Calculated properties

Task: estimate the HSE06 + SOC result for free carriers (electrons) in Y3PO3 (C2/m).
Answer: S (300 K, doping 1e+18 cm⁻³) -668 μV K⁻¹, S (300 K, doping 1e+19 cm⁻³) -470 μV K⁻¹, S (300 K, doping 1e+20 cm⁻³) -281 μV K⁻¹ and S (300 K, doping 1e+21 cm⁻³) -130 μV K⁻¹

Q: What does r2SCAN + SOC give for holes in Sc2(CN2)3 (R-3c)?
A: The S (300 K, doping 1e+18 cm⁻³) is 788 μV K⁻¹, the S (300 K, doping 1e+19 cm⁻³) is 590 μV K⁻¹, the S (300 K, doping 1e+20 cm⁻³) is 391 μV K⁻¹ and the S (300 K, doping 1e+21 cm⁻³) is 196 μV K⁻¹.

Q: What does HSE06 + SOC give for electrons in Y3ScO6 (Ia-3)?
A: The S (300 K, doping 1e+18 cm⁻³) is -435 μV K⁻¹, the S (300 K, doping 1e+19 cm⁻³) is -242 μV K⁻¹, the S (300 K, doping 1e+20 cm⁻³) is -86 μV K⁻¹ and the S (300 K, doping 1e+21 cm⁻³) is -24 μV K⁻¹.

Q: What does HSE06 + SOC give for holes in Sn2SiF8 (C2/m)?
A: The S (300 K, doping 1e+18 cm⁻³) is 733 μV K⁻¹, the S (300 K, doping 1e+19 cm⁻³) is 534 μV K⁻¹, the S (300 K, doping 1e+20 cm⁻³) is 336 μV K⁻¹ and the S (300 K, doping 1e+21 cm⁻³) is 142 μV K⁻¹.